First-principles data

* cubic YOH in No. 216: RPA@r2SCAN formation energy from the elements -2.52 eV per atom